* titanium zinc nitride Ti3Zn2N (space group P4132), (001) facet, thickness t = 6.8 Å: LDA vacuum work function 3.79 eV
* Zr-Co-Pd-Al compound Zr3Co2PdAl3 (space group P-62m), (10-10) facet, thickness t = 6.0 Å: vdW-DF-cx vacuum work function 3.12 eV
* barium gold germanide BaAuGe2 (space group Cmcm), (001) facet, thickness t = 11.2 Å: r2SCAN vacuum work function 3.35 eV
* La-Rh-Pt-In compound La3RhPt2In3 (space group P-62m), (10-10) facet, thickness t = 6.6 Å: HSE06 vacuum work function 2.73 eV
* lanthanum copper iridium germanide LaCuIrGe2 (space group I-4m2), (100) facet, thickness t = 8.3 Å: PBEsol vacuum work function 3.65 eV
* Pt2ZnGa2 (space group P4/mbm), (100) surface, 3.5 Å film: r2SCAN vacuum work function 4.58 eV
* barium copper chromium telluride BaCuCrTe3 (space group P21/m), (010) facet, thickness t = 10.5 Å: PBEsol vacuum work function 3.83 eV
* AuSn2Sb (space group R-3m), (11-20) surface, 6.3 Å film: PBEsol vacuum work function 4.32 eV
* Pd-Au-Al compound Pd3Au2Al (space group Cmmm), (010) facet, thickness t = 12.4 Å: r2SCAN vacuum work function 4.91 eV
* La-Ni-Zn compound La2Ni2Zn (space group Immm), (100) facet, thickness t = 8.6 Å: HSE12s+SOC vacuum work function 2.86 eV
* Sc5BiTe4 (space group Immm), (010) surface, 5.8 Å film: EV93 vacuum work function 3.21 eV
* Zr-Co-Ni compound Zr2CoNi (space group P21/m), (100) facet, thickness t = 9.8 Å: rVV10 vacuum work function 3.91 eV